When Zn2SeTe (R-3m) is calculated with LDA (remark: doubtful: it includes the strain energy of another functional's geometry), the ΔEf is -0.25 eV per atom.

We ran r2SCAN on Sc2S (P4/nmm) and found that its ΔEf is -1.43 eV per atom.

When HfTiAg2 (P4mm) is calculated with HSE06 (remark: doubtful: it includes the strain energy of another functional's geometry), the ΔEf is -0.05 eV per atom.

When Ti2TaSb (P4/mmm) is calculated with PET-OMAD-S (machine-learned potential), the ΔEf is -0.32 eV per atom.

When Ag2HgSnS2Te2 (Fmm2) is calculated with SOGGA, the ΔEf is -0.12 eV per atom.

When NaLi2AsBr6 (R-3) is calculated with r2SCAN, the ΔEf is -1.33 eV per atom.

When InGaTe (P3m1) is calculated with PBEsol, the ΔEf is -0.15 eV per atom.

When NbVFe (Imma) is calculated with MACE-MPA-0 (machine-learned potential), the ΔEf is -0.16 eV per atom.

When CaTiPd2 (P4/mmm) is calculated with HSE06 (remark: doubtful: it includes the strain energy of another functional's geometry), the ΔEf is -0.67 eV per atom.

When SiGe3 (R3m) is calculated with PET-MAD-S 1.6 (machine-learned potential), the ΔEf is 0.01 eV per atom.

When Zn4Se3Te (I-42m) is calculated with MACE-MPA-0+D3(BJ) (machine-learned potential), the ΔEf is -0.60 eV per atom.

We ran HSE06 on RuNiCu4 (P4/mmm) and found that its ΔEf is 0.18 eV per atom.